First-principles data

According to PBEsol, a neutral zirconium monovacancy in Hf1 Se2 Te2 Zr1 in P2/m (24-atom supercell, referenced to the pure elements) has a formation energy E_f of 5.2 eV.